{"formula": "C₆H₆N₂O₅", "sg": "P2₁/c", "case": "P = 2 GPa", "xc": "DD-r2SCANH", "computed lowest direct bandgap [eV]": 6.032}
{"formula": "Sc₅CuSe₆S₂", "sg": "R3m", "case": "(0001) in-plane biaxial strain of -0.5%", "xc": "DFT-r2SCAN", "computed lowest direct bandgap [eV]": 1.169}
{"formula": "CsGaTe₂", "sg": "Ama2", "xc": "DFT-HSE06", "computed lowest direct bandgap [eV]": 2.337, "directionally averaged hole effective mass (harmonic mean) [m₀]": 0.826}
{"formula": "CdHfO3", "sg": "R-3", "case": "on the lattice of CaHfO3", "xc": "DFT-HSE06", "computed lowest direct bandgap [eV]": 4.699}
{"formula": "Ge₂SeTe", "sg": "Pmn2₁", "xc": "DFT-HSE06", "computed lowest direct bandgap [eV]": 1.053}
{"formula": "In₄AlP₄Sb", "sg": "Imm2", "xc": "DFT-HSE06", "computed lowest direct bandgap [eV]": 0.990, "median optical excitation energy [eV]": 4.595}
{"formula": "La₂CF₂", "sg": "R3̄m", "xc": "evGW0@r2SCAN", "computed lowest direct bandgap [eV]": 1.573}
{"formula": "AuGaCl4", "sg": "I-4", "xc": "GW (G₀W₀@r2SCAN)", "computed lowest direct bandgap [eV]": 4.340}
{"formula": "RbMg4Sb3", "sg": "P4/mmm", "case": "+0.5% uniaxial strain along [001]", "xc": "AM05", "computed lowest direct bandgap [eV]": 1.124}
{"formula": "C₉H₅N", "sg": "P1̄", "case": "(001) in-plane biaxial strain of +1.5%", "xc": "AK13", "computed lowest direct bandgap [eV]": 3.217}
{"formula": "ZrSnSe₂S₂", "sg": "P4̄", "case": "P = 6 GPa", "xc": "DFT-r2SCAN", "computed lowest direct bandgap [eV]": 1.147}
{"formula": "Al2NP", "sg": "Pmn21", "xc": "DFT-HSE06", "computed lowest direct bandgap [eV]": 1.041}